Calculated properties

compound, symmetry, system, functional, result
InAlO3, "R3m, No. 160", "-3% biaxial strain in the (11-20) plane, other dimensions held", AM05, calculated bandgap energy 2.43 eV
SrPbZrTiO6, "P4mm, No. 99", +3% uniaxial strain along [001], hybrid DFT (HSE06), calculated lowest direct bandgap 3.937 eV